Ca2PdP3 (P21/c) by DFT (r2SCAN) => nearest neighbours (P–P) 2.18 Å, nearest neighbours (Pd–P) 2.35 Å, nearest neighbours (Ca–P) 2.90 Å
ScMoO₂ (C2/c, No. 15) by r2SCAN+U => magnetic moment 0.0 μB/atom
Pd₂InGa₅ (Immm, No. 71) by DFT (r2SCAN) => field gradient Vzz (Pd) -4.45 ×10²¹ V/m², field gradient's asymmetry (Pd) 0.60, quadrupole coupling size (Pd) 71.0 MHz, highest NQR line (Pd) 20.1 MHz, field gradient Vzz (In) 21.8 ×10²¹ V/m², field gradient's asymmetry (In) 0.24
CsNaTiSe3 (Cmcm) by DFT (r2SCAN) => r2SCAN gap without the coupling 1.21 eV